DFT results

At the r2SCAN+rVV10 level, tricarbonyl(trimethylenemethane)ruthenium adsorbed on a full inhibitor layer of butylamine (bound by BuNH2 → C4H10N* + ½ H2; 6.1 per nm²) on clean Cu(111) (1.48 nm² cell) (remark: not checked against measurements) shows a molecular adsorption energy (negative if bound) of -0.32 eV. At the r2SCAN+rVV10 level, a t-ZrO2 (110) slab in vacuum (P42/nmc, 4 cation layers) (indexed on a 3.6 × 3.6 × 5.2 Å cell, with 2 H2O taken up on each face per 26 Å² cell) (remark: not checked against measurements) shows a surface stress σs parallel to the 5.08 Å side of the cell (+ tensile, − compressive) of -0.71 N/m, an in-plane surface stress normal to the 5.08 Å lattice vector (positive = tensile) of 0.12 N/m and an unsigned shear surface stress along the cell's 5.08 Å side of 0.01 N/m. According to rev-vdW-DF2, CoCp(CO)2 adsorbed on bare CoSi2(111), ending in a Si-Co-Si trilayer (coverage 0.91 per nm², intact) (remark: partly dissociated, with a bond stretched by over 18%) has a shortest interfacial C-Co bond, adsorbate C to substrate Co of 1.82 Å. At the ωB97M-V without VV10//ωB97X-D3(BJ) level, gaseous GaH(NMe2) (name: (dimethylamido)hydridogallium) (remark: not checked against measurements) shows an α_iso (static, electronic) of 10.8 Å³. At the LAK + Boltzmann transport with a constant mean free path level, Hf2In5 in P4/mbm (r2SCAN structure) (remark: the same calculation in r2SCAN missed its lab check; so anisotropic that a polycrystal's value can lie far from the mean) shows an ordinary low-field Hall coefficient RH for B ∥ a at 295 K (negative for electrons) of 8.89 ×10⁻¹⁰ m³/C, a low-field ordinary Hall coefficient RH at 295 K for B ∥ c of 3.63 ×10⁻¹⁰ m³/C and an ordinary RH at 295 K (low-field limit, directional average, negative if electron-like) of 7.14 ×10⁻¹⁰ m³/C. At the r2SCAN level, an O atom (bonded to 2 Ga and 1 Zn; 3.38 Å from the defect) at an O vacancy holding one H (charge +1; as H on metal; the missing O was bonded to 4 Zn; nearest metals Zn at 1.8 Å, Zn at 2.0 Å, Zn at 2.5 Å, Zn at 3.0 Å and Ga at 3.0 Å) in a-Ga-Zn-O (cation ratio Ga:Zn = 1:2) (remark: such values missed their lab check; a learned potential made the glass) shows a ¹⁷O quadrupole coupling constant (C_Q) of 4.95 MHz and an asymmetry parameter of the nuclear quadrupole interaction of 0.78. At the rev-vdW-DF2 level, cyclo[CCCHCHCH]* → CCHCHCHC* on Si-terminated NiSi2(111) (remark: this method missed its lab check) shows an activation barrier relative to the adsorbed reactant of 2.63 eV. According to rev-vdW-DF2, the dissociation of adsorbed SiCl2 into adsorbed SiCl and Cl on Rh(111) has a Si-Cl bond length in the transition state (breaking bond) of 2.60 Å, an abs(ν_imag) at the TS, rigid slab of 79 cm-1, a net adsorbate charge at the transition state from Bader analysis of 0.39 e and a zero-point vibrational energy correction to the forward reaction barrier of -0.02 eV.